Computed values

- amorphous SiO2 bearing 4.1 fluorine atoms per square nanometer, aniline adsorbed, simulation cell cross-section 1.45 nm²: optB88-vdW//r²SCAN+rVV10 (remark: not checked against measurements; one patch of a glass that a learned potential made; the slab has a lower form) energy of molecular adsorption, with negative values meaning bound -0.88 eV